First-principles data

Within r2SCAN, Mn6CoRh in P4/mmm is found to have an avg. Bader vol. (Mn) of 12.4 Å3, an avg. Bader vol. (Co) of 14.1 Å3 and an avg. Bader vol. (Rh) of 18.9 Å3.

Within r2SCAN, W2AlGe3 in P4mm is found to have an EFG Vzz (Al) of -1.62 ×10²¹ V/m², a (Vxx − Vyy)/Vzz at the Al site of 0.00, a size of the Al NMR quadrupolar coupling CQ of 5.73 MHz and a frequency of the uppermost Al NQR line of 1.72 MHz.

TlInP₂Se₆ in P-1 was studied in r2SCAN+rVV10 shifted to the HSE06 gap, where its computed optical absorption onset relative to Eg equals 0.27 eV, its direct absorption onset at α = 10 μm⁻¹ equals 2.75 eV, its direct absorption coefficient at 589 nm equals 0.00 per μm and its theoretical maximum power conversion efficiency of a 0.5 μm thick solar cell from direct absorption equals 12.2 %.

Sc₂NiGeSi in C2/m was studied in r2SCAN, where its elastic modulus c44 equals 74.2 GPa, its elastic modulus c55 equals 77.9 GPa, its elastic modulus c66 equals 72.4 GPa, its elastic modulus c15 equals 7.6 GPa, its elastic modulus c25 equals 1.0 GPa and its elastic modulus c35 equals 2.2 GPa.